Computed values

Q: What does r²SCAN give for ordered MgMnSn₀.₇₅Ge₀.₂₅ in I4mm?
A: The net magnetic moment μ is 1.27 μB/atom.

Task: estimate the N12 result for CuNiO₂ in C2/m (+1% biaxial strain in (001), no Poisson relaxation).
Answer: net magnetic moment μ 0.25 μB/atom

Q: What does PBEsol+SOC give for Co₄Si in I4/m (uniaxial strain ∥ [001]: -1.5%)?
A: The net magnetic moment μ is 0.91 μB/atom.

Q: What does AM05 give for ReFe₂Ni in P4/mmm (under 2.5 GPa pressure) (remark: doubtful: it relaxed to a cell whose proportions differ from the given one's by over 8%)?
A: The net magnetic moment μ is 0.25 μB/atom.

Task: estimate the r²SCAN result for TiMo₂CN₂ in P3m1.
Answer: net magnetic moment μ 0.09 μB/atom

Task: estimate the HSE result for NaRuO₃ in R3̄c.
Answer: net magnetic moment μ 0.00 μB/atom

Task: estimate the r2SCAN+rVV10 result for CdV₂Te₄ in C2/m.
Answer: net magnetic moment μ 0.57 μB/atom

Q: What does GGA-PBEsol give for V2Zn5Fe in C222 (on the lattice of V2AlZn5) (remark: doubtful)?
A: The net magnetic moment μ is 0.03 μB/atom.

As measured, MnCr2S4 (spinel, Fd-3m) has a saturation moment per atom of 0.171 μB (1.5 K, extrapolated to zero field, magnetization).
Task: estimate the GGA-PBEsol result for MnCr₂S₄ (manganese thiochromite) in P1̄.
Answer: net magnetic moment μ 0.00 μB/atom

Q: What does HSE give for ordered Sr₀.₅Ca₀.₅TiF₅ in C2?
A: The net magnetic moment μ is 0.14 μB/atom.

Q: What does LAK give for NiPt₂Zn in P4/mmm (lattice parameters set to NiCu₂Zn values)?
A: The net magnetic moment μ is 0.24 μB/atom.

Q: What does MN15-L give for Fe5Ga in C2/m?
A: The net magnetic moment μ is 2.25 μB/atom.